DFT results

Rb2PuHCl6 in P-1 was studied in r2SCAN+rVV10, where its net moment equals 0.50 μB per atom.

Within DFT (r2SCAN), CoRhPt2 in Cmmm is found to have a net moment of 0.81 μB per atom.

Within DFT (r2SCAN), Mn4Rh8Ga3Ge in R-3m is found to have a net moment of 1.12 μB per atom.

CsFePaN3 in P21/m was studied in DFT (r2SCAN), where its net moment equals 0.00 μB per atom.

Hf2NiAl3 in P63/mmc was studied in DFT (r2SCAN), where its net moment equals 0.22 μB per atom.

Within r2SCAN+rVV10, Y7Te2 in Pnma is found to have a net moment of 0.05 μB per atom.

Cr3Nb5Se20 in P1 was studied in r2SCAN+rVV10, where its net moment equals 0.00 μB per atom.

Within DFT (r2SCAN), GdCu5 in P6/mmm is found to have a net moment of 1.24 μB per atom.